Calculated properties

Crystal & System & Functional & Remark & Result \\
\hline
SiO2 on the polar faces of 4H-SiC & Si atom (bonded to 1 H at 1.44 Å and 3 O at 1.61 to 1.64 Å; bonded to the added H; 2.6 Å into the amorphous SiO2 from the interface at the Si face (0001) of 4H-SiC) at an O vacancy with added 2 H (charge 0; 1.0 Å into the amorphous SiO2 from the interface at the Si face (0001) of 4H-SiC) in a stack & PBEsol ΔSCF on HSE06 geometries & atoms' shifts narrowly missed their lab check; one small model of the interface; the frozen core made Si's shifts 12% too large in test molecules & core-level Si 2p binding-energy shift (relative to the same atom without the defect) -0.81 eV; initial-state part of the Si 2p shift (relative to the same atom without the defect) -0.65 eV; final-state (screening) part of the Si 2p shift (relative to the same atom without the defect) -0.16 eV \\
o-Hf0.5Zr0.5O2(100) on a-SiO2 & Si atom (bonded to 4 O at 1.56 to 1.69 Å; 2.9 Å from the defect's centre; 1.0 Å into the amorphous SiO2 from the interface) at an O vacancy with added Cl (charge +1; 0.1 Å into the amorphous SiO2 from the interface) in a stack & HSE06 ΔSCF & atoms' shifts narrowly missed their lab check; one small model of the interface; the alloy is an ordered stand-in; the frozen core made Si's shifts 12% too large in test molecules & core-level Si 2p binding-energy shift (relative to the mean line inside the amorphous SiO2 without the defect) 0.45 eV \\
Si3N4 on the polar planes of Al0.25Ga0.75N & Si atom (bonded to 1 H at 1.42 Å and 3 N at 1.76 to 1.79 Å; 2.7 Å from the defect's centre; 2.2 Å into the amorphous Si3N4 from the interface at the metal face (0001) of Al0.25Ga0.75N) at interstitial H (charge -1; 0.9 Å into the amorphous Si3N4 from the interface at the metal face (0001) of Al0.25Ga0.75N) in a stack & PBEsol ΔSCF on HSE06 geometries & atoms' shifts narrowly missed their lab check; one small model of the interface; a bond of the stack has broken; the frozen core made Si's shifts 12% too large in test molecules & core-level Si 2p binding-energy shift (relative to the same atom without the defect) -1.71 eV; initial-state part of the Si 2p shift (relative to the same atom without the defect) -1.91 eV; final-state (screening) part of the Si 2p shift (relative to the same atom without the defect) 0.20 eV \\
Si4O5N2/Si(001) & Si atom (bonded to 1 H at 1.47 Å, 1 N at 1.71 Å and 2 Si at 2.33 to 2.35 Å; bonded to the added H; 1.2 Å into the Si from the interface) at interstitial H (charge 0; spin moment 1 μB; at the interface) in a stack & r²SCAN ΔSCF on HSE06 geometries & atoms' shifts narrowly missed their lab check; one small model of the interface; the mean of any spin-split line; atoms move off their sites; the frozen core made Si's shifts 12% too large in test molecules & core-level Si 2p binding-energy shift (relative to the mean line inside the Si without the defect) 0.50 eV \\